α-Al2O3 (space group R-3c), Cr on Al's site, charge 0, spin 3/2, about C3 symmetry, nucleus: Al with 6 O at 1.85 to 1.99 Å, 2.64 Å from the atom with the most spin | DD-PBE0 on HSE06 geometries | e²qQ/h of ²⁷Al: 2.87 MHz | local spin population from Voronoi analysis: 0.001 electrons
wurtzite AlN, defect pair of an interstitial H atom and an interstitial H atom, charge -1, spin 1/2, about C3v symmetry, nucleus: Al with 4 N at 1.88 to 1.89 Å, 3.83 Å from the atom with the most spin, mean of 3 alike | DD-PBE0 on HSE06 geometries (remark: this charge is never the stable one) | e²qQ/h of ²⁷Al: 0.59 MHz | local spin population from Voronoi analysis: 0.003 electrons